Ga2VO4 in Imma; r2SCAN+U; G: 83 GPa; E: 219 GPa
Cu2 Hg1 S3 Se1 Si1 in No. 8; HSE06; calculated electronic band gap: 1.40 eV
Ba4SnS5 in I4/m; r2SCAN+rVV10; volumetric mass density: 4.43 g/cc; energy above the lowest-energy combination of other phases: 63 meV/atom; atomization energy per atom: 4.79 eV atom⁻¹
Al3 Ru1 Sc2 in No. 194; r2SCAN+rVV10; ratio of the second-largest to the largest principal plasma energy: 0.90; solar absorptance αs (flat surface): 43 %; visible light transmission (VLT) at 10 nm film thickness: 22 %; plasmonic figure of merit −ε′/ε″ at 633 nm: 0.03; R at 633 nm: 57 %; absolute reflectance anisotropy between polarizations at 633 nm: 5 points